Ta6W5Al [C2/m], Zr substituting for W (site 3 of 3), 1 in 10 | r2SCAN | substitutional energy 1.0 eV
PtCu3 [I4/mmm], Li substituting for Cu (site 2 of 2), 1 in 24 | PET-OMat-S (machine-learned potential) | substitutional energy -0.6 eV
A15 V3Au, Rh replacing vanadium (Rh_V), 1 in 24 | r2SCAN | substitutional energy -0.6 eV
Ba5Pd2Sn [#69], Sr replacing Ba (SrBa) (site 3 of 3), 1 in 20 | r2SCAN | substitutional energy -0.1 eV
chalcopyrite cadmium tin phosphide [#122], Pt replacing Sn (PtSn), 1 in 8 | r2SCAN | substitutional energy 1.0 eV
Ca2AgAl7 [#115], Cd replacing Ag (CdAg), 1 in 4 | MACE-MPA-0 (machine-learned potential) | substitutional energy 0.3 eV
YInSe2 [#166], Sn replacing Y (SnY), 1 in 7 | revTPSS (remark: doubtful: it includes the strain energy of another functional's geometry) | substitutional energy 4.0 eV
Mg2Ga [#194], Ca replacing Mg (CaMg), 1 in 36 | PBEsol | substitutional energy -0.9 eV